[PET-OMat-S (machine-learned potential)] tantalum nitride (P6̄2m, No. 189): formation enthalpy = -1.19 eV atom⁻¹; vs experiment: TaN (hexagonal): formation enthalpy = -251 kJ/mol, or -1.3 eV/atom (298 K)
[LDA] cobalt aluminide (R3̄m, No. 166): formation enthalpy = -0.25 eV atom⁻¹; vs experiment: CoAl (Pm-3m): formation enthalpy = -110 kJ/mol
[PBE] CuIr (P4/mmm, No. 123) (remark: doubtful: it includes the strain energy of another functional's geometry): formation enthalpy = 0.30 eV atom⁻¹
[MACE-MPA-0 (machine-learned potential)] AuPdTi₂ (Pmm2, No. 25): formation enthalpy = -0.45 eV atom⁻¹
[MACE-MPA-0 (machine-learned potential)] ordered Sn₀.₂₅Ge₀.₂₅Si₀.₅S₂ (P3, No. 143): formation enthalpy = -0.28 eV atom⁻¹
[PBEsol] TaHfN₂ (P4/mmm, No. 123): formation enthalpy = -1.46 eV atom⁻¹
[RPBE] ordered AuCl₀.₅I₀.₅ (R3̄m, No. 166): formation enthalpy = 0.19 eV atom⁻¹
[LDA] AlCu₂Ag (F4̄3m, No. 216): formation enthalpy = -0.09 eV atom⁻¹
[PBE+D3(BJ)] ordered In₀.₅Ga₀.₅P₀.₅As₀.₅ (R3m, No. 160): formation enthalpy = -0.24 eV atom⁻¹
[PBE] CoAlY₂O₆ (P6̄m2, No. 187) (remark: not the ground state; doubtful: it includes the strain energy of another functional's geometry): formation enthalpy = -2.71 eV atom⁻¹
[PBE] InCdGe (F4̄3m, No. 216): formation enthalpy = 0.12 eV atom⁻¹
[PBE+D3(BJ)] SbTaBi₂I₂ (P6̄m2, No. 187): formation enthalpy = 0.11 eV atom⁻¹
[MS2] ReWS₂Se₂ (P6̄m2, No. 187) (remark: doubtful: it includes the strain energy of another functional's geometry): formation enthalpy = -0.39 eV atom⁻¹
[r2SCAN] BiInCu₂Au₂ (I4mm, No. 107): formation enthalpy = -0.05 eV atom⁻¹
[PBEsol] Cd2Hg3SeTe4 (Imm2): formation enthalpy = -0.24 eV atom⁻¹
[BLYP] CuS (P42/mmc) (remark: doubtful: it includes the strain energy of another functional's geometry): formation enthalpy = -0.14 eV atom⁻¹; vs experiment: CuS (hexagonal, P63/mmc): formation enthalpy = -53 kJ/mol
[PBEsol] SnZrSr₂O₆ (I4/m, No. 87): formation enthalpy = -2.89 eV atom⁻¹
[SevenNet-0 (machine-learned potential)] SnIn₆ZnN₈ (P3m1, No. 156): formation enthalpy = 0.05 eV atom⁻¹
[MS2] NbTi₂ZrSi₈ (Pm, No. 6) (remark: doubtful: it includes the strain energy of another functional's geometry): formation enthalpy = -0.41 eV atom⁻¹
[PBE+U] Pt₄Co₃CaO₁₂ (Im3̄, No. 204): formation enthalpy = -1.27 eV atom⁻¹
[rev-vdW-DF2] ordered RbCaCl₂.₅Br₀.₅ (Cmmm, No. 65): formation enthalpy = -2.42 eV atom⁻¹
[PET-OMat-S (machine-learned potential)] PdCo₂Ru (P4/mmm, No. 123): formation enthalpy = 0.24 eV atom⁻¹
[LDA] CsCl-type lead selenide: formation enthalpy = -0.32 eV atom⁻¹; vs experiment: PbSe (Fm-3m): formation enthalpy = -25.1 kcal/mol, or -0.544 eV/atom (298 K, hot-zone calorimetry)
[SevenNet-0 (machine-learned potential)] SrCaSn2O6 (P4/mmm): formation enthalpy = -2.17 eV atom⁻¹